Computed values

tetragonal AgGaS₂ (110) (10.2 Å thick) was studied in PET-OMat-S+D3(BJ) (machine-learned potential), where its surface energy σ equals 0.6 J m⁻².

Within PET-OMat-S (machine-learned potential), WGeSi (100) [I4mm] (4.9 Å thick) is found to have a surface energy σ of 2.0 J m⁻².

Al₂PAs (112̄0) [P3m1] (11.9 Å thick) was studied in PBE+D3(BJ) (remark: doubtful: it includes the strain energy of another functional's geometry), where its surface energy σ equals 0.9 J m⁻².

GeS (112̄0) [R3m] (5.6 Å thick) was studied in PBE, where its surface energy σ equals 0.3 J m⁻².